Formula & Symmetry & System & Theory & Remark & Result \\
\hline
Mg2ZnO3 & P4/nmm & +1.5% uniaxial strain along [100] & PET-OMat-S (machine-learned potential) & - & strain energy 1.594 meV atom⁻¹; uniaxial normal stress (compression negative) 3.475 GPa \\
rhombohedral graphite (C) & R-3m & +1% uniaxial strain along [11-20] & SCAN+rVV10 & - & strain energy 2.804 meV atom⁻¹; uniaxial normal stress (compression negative) 10.53 GPa \\
hcp Mg & P63/mmc & -3.6% uniaxial strain along [11-20], other dimensions held & WC & doubtful & strain energy 6.549 meV atom⁻¹ \\
ordered PbSe$_{0.5}$Te$_{0.5}$ & No. 166 & +1.5% biaxial strain in the (0001) plane & r²SCAN & - & strain energy 2.978 meV atom⁻¹; average in-plane stress (tensile positive) 0.979 GPa \\
Al$_{4}$N$_{3}$P & No. 8 & +2.25% shear strain between [010] and [100] & PBEsol & - & strain energy 1.646 meV atom⁻¹; shear stress σ$_{s}$ 1.859 GPa \\
Cu$_{2}$Pd & No. 12 & +1.2% uniaxial strain along [100] & MEAM (force field) & - & strain energy 0.588 meV atom⁻¹; uniaxial normal stress (compression negative) 1.299 GPa \\
S$_{5}$SeSn$_{2}$Zr & No. 156 & +1.6% biaxial strain in the (0001) plane, other dimensions held & PET-OMat-S+D3(BJ) (machine-learned potential) & - & strain energy 5.682 meV atom⁻¹; average in-plane stress (tensile positive) 2.391 GPa \\
Ca$_{3}$GeO$_{8}$Sr$_{3}$ & No. 12 & +3% biaxial strain in the (001) plane & PBEsol & - & strain energy 17.46 meV atom⁻¹; average in-plane stress (tensile positive) 5.733 GPa \\